Compound	Case	Theory	Remark	Result
low-density a-InGaZnO4 (ρ = 4.75 g/cm³)	O atom (bonded to 2 In and 1 Ga at 1.82 to 2.13 Å), defect-free, quenched sample 2	HSE06 on r2SCAN geometries	such values missed their lab check; a learned potential made the glass	quadrupole coupling C_Q of ¹⁷O 4.81 MHz
B2 adspecies on the Al termination of Al3Ti(110)	-	rev-vdW-DF2	this method missed its lab check	formation energy (against BH3(g) and H2(g)) -1.43 eV
bare Mo(110)	reaction Ru(tmm)(CO)3 → Ru(tmm)(CO)2* + CO* (Ru(tmm)(CO)3 = tricarbonyl(trimethylenemethane)ruthenium) at a full inhibitor layer of acetic acid (bound by AcOH → C2H3O* + O* + ½ H2; 3.9 per nm²), 1.54 nm² cell, gas at 10 Pa	transition-state theory on optB88-vdW//r2SCAN+rVV10	not checked against measurements; from a constrained structure, not a true saddle; the product can fall back, so it assumes a further step that takes 1 s; with estimated vibrations	log10 of the net rate per site in s⁻¹, ignoring competing reactions (150 °C) -7.6; log10 of the net rate per site in s⁻¹, ignoring competing reactions (250 °C) -8.1; log10 of the net rate per site in s⁻¹, ignoring competing reactions (350 °C) -9.2
bare platinum(111)	inhibitor layer of butylphosphonic acid (bound by BuPO3H2 → PC4H10O3* + ½ H2), 1.67 nm² cell, 0.6 molecules per nm²	r2SCAN+rVV10	-	mean length of the C-Pt bonds to the surface 2.08 Å; mean length of the O-Pt bonds to the surface 2.15 Å; mean Bader charge of a molecule's largest adsorbed fragment 0.11 e; change in the cell's dipole moment from the uninhibited surface (positive if its positive end points outward) 0.81 e Å